## zinc oxide, substitutional F impurity at the O site complexed with a vacant Zn site, charge +1, spin 1, about Cs symmetry, nucleus: O with 3 Zn at 2.00 to 2.02 Å, with the most spin, mean of 2 alike
DFT-HSE06 results
Np↑ − Np↓ in the atom's PAW sphere: 0.678 electrons